Crystal; Symmetry; Method; ρ_calc [g/cc]; Decomposition energy ΔEd (compound minus competing phases) [meV/atom]; Energy of cohesion [eV atom⁻¹]; Density of states at the Fermi energy [per eV per atom]
hexagonal LaNiAs; P-6m2; DFT-r2SCAN; 7.33; 62; 4.98; 0.44